DFT results

Mo3Si (Pm-3n, No. 223), Fe replacing Si
functional: r2SCAN
Bader charge of Fe: -0.10 e
magnetic moment of Fe: 2.79 μB
relaxation volume: 1.2 Å³
shortest Fe-Mo distance: 2.73 Å

additional Fe atom in carbon-doped oxide (SiCOH) with one methyl per Si atom, q = +1, ensemble mean over amorphous models, lowest-energy site in each
functional: r2SCAN
remark: the glass is a bond-switching model
Bader charge of Fe: 0.86 e
net spin moment: 3 μB

PtAl2 (Fm-3m), Fe migration by the vacancy mechanism, on Al's site, paired with a vacancy of Al
functional: r2SCAN
Bader charge of Fe (in the lowest state): 0.67 e
magnetic moment of Fe (in the lowest state): 3.17 μB
relaxation volume (in the lowest state): -6.5 Å³
shortest Fe-Pt distance (in the lowest state): 2.53 Å
shortest Fe-Al distance (in the lowest state): 2.94 Å

Ta4N3 (I4/mmm, No. 139), Fe replacing Ta, rocksalt superstructure with ordered vacancies, minimum over the inequivalent sites
functional: r2SCAN
Bader charge of Fe: 0.63 e
magnetic moment of Fe: 2.97 μB
relaxation volume: -1.7 Å³
shortest Fe-N distance: 2.23 Å
shortest Fe-Ta distance: 2.76 Å

single interstitial Fe atom in a-Al2O3, q = +2, ensemble mean over amorphous models, lowest-energy site in each
functional: r2SCAN
remark: a learned potential made the glass
Bader charge of Fe: 1.39 e
net spin moment: 4 μB

IrO2 (P42/mnm, No. 136), Fe replacing Ir
functional: r2SCAN
Bader charge of Fe: 1.88 e
magnetic moment of Fe: 3.99 μB
relaxation volume: -0.8 Å³
shortest Fe-O distance: 1.98 Å

RuSi (Pm-3m, No. 221), vacancy-mediated Fe diffusion, replacing ruthenium, with a ruthenium-site vacancy as its partner
functional: r2SCAN
Bader charge of Fe (in the lowest state): -0.34 e
magnetic moment of Fe (in the lowest state): 0.25 μB
relaxation volume (in the lowest state): -9.9 Å³
shortest Fe-Si distance (in the lowest state): 2.41 Å
shortest Fe-Ru distance (in the lowest state): 2.88 Å

an extra Fe atom in amorphous HfO2, charge +2, mean over cells' lowest sites
functional: r2SCAN
remark: a learned potential made the glass
Bader charge of Fe: 1.39 e
net spin moment: 4 μB